Simulation summary

low-cristobalite SiO2(101) carrying 4.9 single silanol (≡Si–OH) sites per nm², etch step (*O)ZrF3 + HF(g) → *OH + ZrF4(g) (HF breaking the last Zr-O back bond; once the site has reacted with 2 HF; Zr in place of the reacting Si atom; the site also has a dative bond to *OH), computational cell spanning 1.63 nm² in the surface plane / rev-vdW-DF2//r²SCAN+rVV10 (remark: r2SCAN+rVV10 missed its lab check on barriers; the saddle may be that of another motion) / reaction barrier measured from the adsorbed initial state: 0.71 eV / ΔETS vs. isolated reactants: 0.17 eV / ΔE‡_rev (from an intermediate): 0.93 eV / overall activation barrier including desorption (largest uphill energy difference from any state to a later one): 1.45 eV